Calculated properties

| crystal | case | functional | remark | binding energy at the deepest site in the host (free gas as zero, negative if bound, median across 5 cells) [eV] |
|---|---|---|---|---|
| amorphous silicon oxycarbide with 9% C and no H (modelled as Si42C10O64) | one Ne atom | r2SCAN on r2SCAN+rVV10 geometries | not checked against measurements; the glass is a bond-switching model | -0.06 |